First-principles data

Task: estimate the r²SCAN result for MnPrGe (space group P4/nmm, tetragonal).
Answer: mean Bader basin volume (Pr) 24.3 Å³, mean Bader basin volume (Mn) 14.9 Å³ and mean Bader basin volume (Ge) 27.1 Å³

Task: estimate the r²SCAN+rVV10 result for FrHCl6 (space group C2/m).
Answer: mean electron effective mass 6.20 electron masses